Calculated properties

formula & theory & remark & per-path rate constant for hopping in the direction with the second-lowest barrier at 25 °C [s⁻¹] & per-path rate constant for hopping in the direction with the second-lowest barrier at 100 °C [s⁻¹] & per-path rate constant for hopping in the direction with the second-lowest barrier at 250 °C [s⁻¹] & per-path rate constant for hopping in the direction with the second-lowest barrier at 400 °C [s⁻¹] \\
\hline
a single Sn adatom on W(100) & transition-state theory on r2SCAN+rVV10 & this method missed its lab check on barriers; the slab's magnetism may be an artefact & 1.6e-14 & 3.2e-09 & 0.0036 & 8.2 \\
lone S adatom on bare wurtzite ZnO(10-10) & transition-state theory on PBEsol with r2SCAN+rVV10's prefactor & the same calculation in r2SCAN+rVV10 missed its lab check on barriers; assumes that the spin changes freely along the path & 1.1e-10 & 4.4e-06 & 0.79 & 650 \\
single carbon atom on the (110) face of aluminum & transition-state theory on PBEsol & the same calculation in r2SCAN+rVV10 missed its lab check on barriers; the prefactor is assumed, and may be tenfold off & 3.0 & 1100 & 1e+06 & 4.9e+07 \\